{"compound": "the gas-phase dissociation GeMe2(NMe2)⁺ → GeMe2⁺ + NMe2", "method": "ωB97M-V//ωB97X-D3(BJ)", "remark": "not checked against measurements", "energy change on dissociation at 0 K [eV]": 4.10}
{"compound": "InGaZnO4 in the amorphous phase", "system": "Zn atom (bonded to 4 O; to 5 O without the defect; 3.59 Å from the defect) at an O vacancy holding two H (charge +2; as one H on metal and a hydroxyl; the missing O was bonded to 3 In; nearest metals In at 2.0 Å, In at 2.1 Å, In at 2.3 Å, Zn at 3.1 Å and In at 3.2 Å)", "method": "LAK on r2SCAN geometries", "remark": "such values missed their lab check; a learned potential made the glass", "electric quadrupole interaction constant C_Q(⁶⁷Zn) [MHz]": -24.0}
{"compound": "cyclo[C(C(C)(CH2))CCC(CH3)(O)CHCH] adsorbed on Ru(10-11)", "method": "RPBE//rev-vdW-DF2", "remark": "the same calculation in rev-vdW-DF2 missed its lab check", "formation energy relative to CH4(g), H2O(g) and H2(g) [eV]": 12.82}
{"compound": "BF3-adsorbed hydroxylated m-HfO2 (-111) surface, 2.3 bridging and 2.3 terminal OH groups/nm²", "system": "coverage 0.76 per nm², intact", "method": "r2SCAN+rVV10", "closest bonding distance of adsorbate F to surface Hf [Å]": 2.28, "closest bonding distance of adsorbate B to surface O [Å]": 1.45, "maximum change in B–F bond length upon adsorption [Å]": 0.144}
{"compound": "Mo self-diffusion along the Σ5 (210)[001] symmetric tilt grain boundary in bcc Mo", "method": "RPBE", "remark": "the same calculation in r2SCAN missed its lab check; may depend on the cell's width", "Mo self-interstitial formation energy [eV]": 1.95}
{"compound": "amorphous SiO2 surface bearing 4.1 OH groups per nm²", "system": "full inhibitor layer of 2,2,6,6-tetramethyl-3,5-heptanedione (enol) (bound by Hthd + OH* → C11H19O2* + H2O), 1.45 nm² cell, 1.4 molecules per nm²", "method": "r2SCAN+rVV10", "remark": "this method missed its lab check on layers' densities and losses; one patch of a glass that a learned potential made; the full layer is unfavourable at 200 °C and 100 Pa; the slab has a lower form", "mean reaction energy, ΔE_rxn, per molecule [eV]": -0.03, "reaction energy for reinstating the most weakly bound molecule in the layer [eV]": 0.17}
{"compound": "wurtzite ZnO alloyed with Li and Y at 4.17% and 4.17% of the cation sites, respectively", "system": "stress-free, one quasi-random Zn44Li2Y2O48 cell, single domain", "method": "LDA", "remark": "the same calculation in r2SCAN+rVV10 missed its lab check", "piezoelectric coefficient d33 [pm/V]": 17.4, "piezoelectric coefficient d31 [pm/V]": -8.3, "piezoelectric coefficient d15 [pm/V]": -14.7, "d33,f with in-plane substrate clamping, along c [pm/V]": 7.68}
{"compound": "amorphous Al2O3 with 7.2 OH per nm²", "system": "reaction O-[C4H12NSi]* + Mo(NMe2)4 → O-Mo(NMe2)3* + [C4H12NSi]NMe2 (Mo(NMe2)4 = tetrakis(dimethylamido)molybdenum) at a full inhibitor layer of bis(dimethylamino)dimethylsilane (bound by SiMe2(NMe2)2 + H* → SiC4H12N* + C2H7N; 1.8 per nm²), 1.11 nm² cell, gas at 10 Pa", "method": "transition-state theory on HSE06-D3(BJ)//r2SCAN+rVV10", "remark": "not checked against measurements; an unconfirmed saddle; its electronic state is in doubt; one patch of a glass that a learned potential made; the slab has a lower form; with estimated vibrations", "log10 of the site-normalized net reaction rate in s⁻¹ at 150 °C, with competing channels neglected": -32.1, "log10 of the site-normalized net reaction rate in s⁻¹ at 250 °C, with competing channels neglected": -27.0, "log10 of the site-normalized net reaction rate in s⁻¹ at 350 °C, with competing channels neglected": -23.5}
{"compound": "Si-I", "system": "C–vacancy pair, in the lowest form on its migration path", "method": "DD-r2SCAN", "remark": "a rival form or path lies close; the same calculation in r2SCAN missed its lab check", "P_min (q = 0), lowest principal value of the elastic dipole tensor Pij (P > 0 for expansion) [eV]": -32.1, "middle principal value of the elastic dipole tensor Pij at q = 0 (positive = expands the crystal) [eV]": -16.3, "largest eigenvalue of the defect force-dipole tensor at charge 0 (positive when the defect expands the lattice) [eV]": -4.5}
{"compound": "a-Si2N2O with NH2, OH and NH surface densities of 1.7, 3.4 and 3.4 nm⁻²", "system": "SnCl4 adsorbed, 1.18 nm² cell, gas at 10 Pa", "method": "transition-state theory on optB88-vdW//r2SCAN+rVV10", "remark": "not checked against measurements; one patch of a glass that a learned potential made; the slab has a lower form", "log10 θeq of the intact molecule at 250 °C, neglecting reactions": -3.1}
{"compound": "polar orthorhombic (Pca21) ZrO2 with Y on 6.25% of the cation sites and Ta on 6.25% of the cation sites", "system": "stress-free, one quasi-random Zr28Y2Ta2O64 cell, uniform polarization reversal with the polar and spacer layers swapping roles", "method": "GGA-PBEsol", "remark": "the same calculation in r2SCAN+rVV10 missed its lab check; another path to the same state is lower; real films switch at far lower fields", "intrinsic switching field from the maximum slope of the energy path, forward [MV/cm]": 13.0, "ideal coercive field from the steepest point of the switching energy profile, backward [MV/cm]": 14.6}
{"compound": "dissociation of adsorbed SiBrCH3 into adsorbed CH3 and SiBr on the Si-terminated (112) surface of tetragonal MoSi2", "method": "harmonic transition-state theory on r2SCAN+rVV10//rev-vdW-DF2", "remark": "the same calculation in rev-vdW-DF2 missed its lab check on barriers; the surface itself rearranges", "log10 of the forward rate coefficient in s⁻¹ at 200 °C": 0.0, "log10 of the forward rate coefficient in s⁻¹ at 300 °C": 2.2, "log10 of the forward rate coefficient in s⁻¹ at 400 °C": 3.8, "log10 of the reverse reaction rate per site in s⁻¹ at unit coverages and 300 °C": 0.3}
{"compound": "cubic AlIr", "space_group": "Pm-3m", "system": "V_Al–P complex, P next to 8 Ir and 6 Al, including the vacancy's formation, P taken from P2 gas, removed Al referred to the pure element", "method": "PBEsol on rescaled r2SCAN geometries", "remark": "not checked against measurements; the real crystal is probably full of vacancies, unlike this ideal one", "heat of solution without zero-point correction [eV]": 2.01, "dissolution energy with r2SCAN zero-point correction [eV]": 2.02}
{"compound": "cubic diamond (C)", "system": "Fe at a substitutional site, net spin 1 μB at charge +1 and 0 μB at charge 0", "method": "HISS", "remark": "such values missed their lab check", "PL band width W(0 K) for electron capture by the +1 state [eV]": 0.22, "full width at half maximum of the emission band at 0 K for hole capture at charge 0 [eV]": 0.21}
{"compound": "substrate-free ZrO2 film 10 cation layers thick, cut parallel to the (-101) plane of the monoclinic P21/c crystal", "system": "bare", "method": "r2SCAN+rVV10", "remark": "not checked against measurements", "tensile surface stress along the 5.23 Å in-plane lattice vector (compression negative) [N/m]": -3.62, "surface stress f⊥ (perpendicular to the 5.23 Å cell edge, positive for tension) [N/m]": 1.74, "unsigned shear surface stress along the cell's 5.23 Å side [N/m]": 0.03}
{"compound": "cubic AlNi", "space_group": "Pm-3m", "system": "substrate-free layer, 1.42 nm thick, parallel to the (110) plane, 7 atomic layers", "method": "PBEsol on rescaled r2SCAN geometries", "density of states at the Fermi level [states/(eV atom)]": 0.491}